Computed values

With r2SCAN+U+rVV10, we obtain for MnW$_2$I$_8$ (C2/m) a crystal density of 5.91 g/cm3 and an energy above the lowest-energy combination of other phases of 113 meV per atom.

Calculations on NaNdSe$_2$ (P$\bar{3}$m1) with r2SCAN+rVV10 yield a crystal density of 4.91 g/cm3 and an energy above the lowest-energy combination of other phases of 57 meV per atom.

Calculations on CuZnAs (P4/nmm) with PBE yield a crystal density of 7.06 g/cm3, an energy above the lowest-energy combination of other phases of 90 meV per atom, an E$_{coh}$ per atom of 2.56 eV/atom and a density of states at the Fermi level of 0.316 per eV per atom.

With r²SCAN, we obtain for La$_2$In$_3$ (P4/mbm) a crystal density of 6.82 g/cm3, an energy above the lowest-energy combination of other phases of 28 meV per atom, an E$_{coh}$ per atom of 3.66 eV/atom and a density of states at the Fermi level of 0.64 per eV per atom.

With r2SCAN+D4, we obtain for Zr$_2$TiSe$_6$ (P$\bar{3}$m1) a crystal density of 5.23 g/cm3 and an energy above the lowest-energy combination of other phases of 20 meV per atom.

With r2SCAN+D4, we obtain for GeAsH$_3$Br$_4$ (P1) a crystal density of 3.46 g/cm3.

Calculations on Mn$_2$NiSi$_6$ (Pmmm) with r²SCAN yield a crystal density of 4.90 g/cm3, an energy above the lowest-energy combination of other phases of 49 meV per atom, an E$_{coh}$ per atom of 4.56 eV/atom and a density of states at the Fermi level of 0.21 per eV per atom.

In experiments on MgP4 (P21/c), the density is 2.56 g/cm³ (CdP4 type, powder, directly measured density). Calculations on MgP$_4$ (P2$_1$/c) with r2SCAN+rVV10 yield a crystal density of 2.52 g/cm3 and an E$_{coh}$ per atom of 3.60 eV/atom.

As measured, BaAl2O4 (P63) has a density of 3.99 g/cm³. Calculations on BaAl$_2$O$_4$ (I$\bar{4}$) with r²SCAN yield a crystal density of 3.79 g/cm3, an energy above the lowest-energy combination of other phases of 55 meV per atom and an E$_{coh}$ per atom of 6.21 eV/atom.

With r²SCAN, we obtain for CeRu2B2C (I4/mmm) a crystal density of 8.29 g/cm3, an energy above the lowest-energy combination of other phases of 107 meV per atom, an E$_{coh}$ per atom of 6.49 eV/atom and a density of states at the Fermi level of 0.78 per eV per atom.

Calculations on Y$_2$Co$_{15}$Ni$_2$ (R$\bar{3}$m) with r²SCAN yield a crystal density of 8.19 g/cm3, an energy above the lowest-energy combination of other phases of 20 meV per atom, an E$_{coh}$ per atom of 4.73 eV/atom and a density of states at the Fermi level of 0.85 per eV per atom.

Calculations on Ta$_4$Co$_5$As$_5$ (I$\bar{4}$) with r²SCAN yield a crystal density of 10.43 g/cm3, an energy above the lowest-energy combination of other phases of -50 meV per atom and an E$_{coh}$ per atom of 5.43 eV/atom.

With PBE, we obtain for BaTe$_2$ (Pa$\bar{3}$) a crystal density of 4.56 g/cm3, an energy above the lowest-energy combination of other phases of 117 meV per atom and an E$_{coh}$ per atom of 3.33 eV/atom.

Calculations on In2SiF6 (Fm-3m) with r²SCAN yield a crystal density of 4.11 g/cm3, an energy above the lowest-energy combination of other phases of 23 meV per atom and an E$_{coh}$ per atom of 4.37 eV/atom.

With r2SCAN+rVV10, we obtain for Ni2NbTe2 (Pnma) a crystal density of 7.78 g/cm3, an energy above the lowest-energy combination of other phases of 7 meV per atom, an E$_{coh}$ per atom of 4.72 eV/atom and a density of states at the Fermi level of 0.54 per eV per atom.

Calculations on Zn$_2$(OH)$_4$·3H$_2$O (C2) with r²SCAN yield a crystal density of 2.75 g/cm3, an energy above the lowest-energy combination of other phases of 40 meV per atom and an E$_{coh}$ per atom of 3.56 eV/atom.

With PBE, we obtain for Li$_4$TiO$_4$ (Cmcm) a crystal density of 2.53 g/cm3, an energy above the lowest-energy combination of other phases of -23 meV per atom and an E$_{coh}$ per atom of 5.10 eV/atom.

Calculations on C1b MnRhSb with r²SCAN yield a crystal density of 8.18 g/cm3 and an E$_{coh}$ per atom of 4.20 eV/atom.

Experimentally, AgAuTe4 (P2/c) has a density of 8.161 g/cm³ (sylvanite). With r²SCAN, we obtain for sylvanite AgAuTe$_4$ a crystal density of 7.66 g/cm3, an energy above the lowest-energy combination of other phases of -26 meV per atom, an E$_{coh}$ per atom of 2.65 eV/atom and a density of states at the Fermi level of 0.024 per eV per atom.

With r²SCAN, we obtain for MnRh$_2$TiTe$_2$ (I$\bar{4}$2d) a crystal density of 8.04 g/cm3, an energy above the lowest-energy combination of other phases of -12 meV per atom and an E$_{coh}$ per atom of 4.57 eV/atom.

With r²SCAN, we obtain for BaRuO4 (Cc) a crystal density of 5.07 g/cm3, an energy above the lowest-energy combination of other phases of 45 meV per atom and an E$_{coh}$ per atom of 5.05 eV/atom.

Calculations on Nb$_2$MnCo$_2$Ga (R$\bar{3}$m) with r²SCAN yield a crystal density of 8.48 g/cm3, an E$_{coh}$ per atom of 4.92 eV/atom and a density of states at the Fermi level of 0.84 per eV per atom.

With r2SCAN+U, we obtain for double perovskite Ba$_2$NiOsO$_6$ a crystal density of 7.88 g/cm3, an energy above the lowest-energy combination of other phases of -23 meV per atom and a density of states at the Fermi level of 0.60 per eV per atom.

Calculations on Na2CoO3 (Ama2) with r²SCAN yield a crystal density of 2.91 g/cm3, an energy above the lowest-energy combination of other phases of 79 meV per atom and an E$_{coh}$ per atom of 3.96 eV/atom.